DFT results

Within RPBE ΔSCF on r2SCAN+rVV10 geometries, a surface Ir atom (bonded to 9 Ir, and to C of the adsorbate; 1.2 Å below the adsorbate-free surface's top heavy atom; one of 2 alike) beside reacted GaMe3 (split into CH3Ga (on Ir) and 2 × CH3 (on Ir)) on Ir(111), with a quarter layer of O in fcc hollows (2×2) (coverage 0.98 per nm²) (remark: its lab check passed, but had no case like this; other products may be lower) is found to have a core-level Ir 4f7/2 binding energy (from the Fermi level, calibrated to one measured line) of 60.39 eV and a core-level Ir 4f7/2 binding-energy shift (relative to the substrate's own line) of -0.42 eV.